Calculated properties

| Compound | Space group | Case | Theory | Remark | Result | measured |
|---|---|---|---|---|---|---|
| cerium(IV) silicate | I4_1/amd | - | r²SCAN | - | averaged Ce self-IFC 280 N/m; averaged Si self-IFC 671 N/m; averaged O self-IFC 258 N/m | - |
| GaInBr4 | P2/c | - | HSE06 | - | ε∞ 3.68; index of refraction 1.92; optical birefringence 0.024; reflectivity below the band gap 0.099; electronic polarisability 22.4 Å³ per formula unit | - |
| Ba3As14 | P2_1/c | - | r²SCAN+rVV10 | without LO-TO splitting | highest optical phonon frequency at Γ 264 cm^-1 | - |
| ZrCaSi2O7 | C2 | - | r²SCAN | - | ε∞ 3.17; ionic dielectric constant 7.94; index of refraction 1.78; optical birefringence 0.046; reflectivity below the band gap 0.079; electronic polarisability 13.7 Å³ per formula unit | refractive index = 1.736 (gittinsite, at 589 nm) |
| holmium oxysulfide | P-3m1 | - | r²SCAN | - | distance between the nearest holmium and oxygen atoms 2.25 angstrom; distance between the nearest holmium and sulfur atoms 2.86 angstrom | - |
| ZnMgSe2 | R3m | - | r²SCAN+rVV10 and r²SCAN | - | frequency of the strongest IR mode 298 cm^-1; maximum IR mode intensity 348 km/mol; infrared intensity sum 918 km/mol; highest infrared-active longitudinal optical mode frequency 340 cm^-1 | - |
| PtZnTeO6 | P4_2nm | evaluated at temperature T = 300 K | r²SCAN | - | phonon thermal conductivity in the a direction inside one 100 nm grain 9.8 W m-1 K-1; κL along b in a single 100 nm grain 9.8 W m-1 K-1; c-axis lattice thermal conductivity of a single 100 nm grain 10 W m-1 K-1 | - |
| Co2FeF6 | P42/mnm | - | r²SCAN+U | without LO-TO splitting | highest optical phonon frequency at Γ 512 cm^-1 | - |
| CaCd2Sb2 | P-3m1 | holes | r²SCAN + SOC | The undoped crystal's own electrons and holes change the coefficient by 10 μV/K or more up to 10¹⁸ per cm³ at 600 K and up to 10¹⁹ at 900 K, and the second set's often at heavier doping and lower temperature too. Those values, of which some even have their sign reversed, hang on the gap, and on giving electrons and holes the same relaxation time. r2SCAN usually makes a gap too narrow. HSE06 gives these bands a gap of 0.56 eV | maximum power factor divided by relaxation time at room temperature 4.8 ×10¹⁰ W/(m K² s); maximum power factor divided by relaxation time at 600 K 14 ×10¹⁰ W/(m K² s); maximum power factor divided by relaxation time at 900 K 24 ×10¹⁰ W/(m K² s) | - |
| W3Ta | P2/m | - | r²SCAN | - | single-axis rms displacement u_rms (Ta, 298 K) 0.047 angstrom; single-axis rms displacement u_rms (W, 298 K) 0.047 angstrom | - |
| indium(III) sulfide | Cmc2_1 | evaluated at temperature T = 300 K | r²SCAN+rVV10 | - | median velocity of phonons carrying heat along the best-conducting direction 1.8 km/s; median relaxation time of heat-carrying phonons along the highest-κ direction 22 ps | - |
| BaGaON | Pca21 | - | r²SCAN | - | frequency of the most intense Raman mode 122 cm^-1; area percentage of the strongest Raman peak 16; scattering efficiency of the strongest Raman-active phonon 89 ×10⁻⁹ per cm per sr; Raman scattering efficiency integrated over the whole spectrum 560 ×10⁻⁹ per cm per sr; average electronic permittivity εel 4.68 | - |